Mn2Fe3Co2 (110) surface [C2/m, #12], d_slab = 7.6 Å | HSE06 | density of states within about 0.2 eV of the Fermi level: 0.334 states/eV per atom | spin polarisation near the Fermi level: -22.85 % | largest spin moment on one atom: 4.139 μB
Mg3BN3 [P4/mmm, #123] | PBE0-1/3 | theoretical widest gap near the Fermi level: 2.679 eV | theoretical gap between filled and empty levels: 2.679 eV
Sc5GeTe4 (110) surface [I4/m, #87], d_slab = 12.9 Å | HSE06 | work function: 3.16 eV
LiTaCoAl [F-43m, #216], neutral tantalum-site vacancy, supercell of 32 atoms | r2SCAN (remark: doubtful: the moment doesn't fit the electron count, so bands are partly filled on this k-mesh) | net spin moment of the cell: 1.59 μB | largest spin moment on one atom: 0.241 μB
TiTaC [R3m, #160], niobium-on-tantalum substitution (site 1 of 2), site fraction 1/8 | HSE06 | density of states within about 0.4 eV of the Fermi level: 0.444 states/eV per atom
hexagonal HgO, selenium-on-oxygen substitution, site fraction 1/12 | DD-RSH-CAM | theoretical widest gap near the Fermi level: 2.722 eV | theoretical gap between filled and empty levels: 2.722 eV; vs experiment: undoped HgO (Pnma): band gap = 2.19 eV (photoconductivity)
HfNb5C4 [P-1, #2], neutral niobium interstitial, supercell of 30 atoms | HSE06 | density of states within about 0.4 eV of the Fermi level: 0.322 states/eV per atom
YScAgCu, (110)-cut slab, thickness ≈ 10 Å | HSE06 | theoretical band gap: 0.00 eV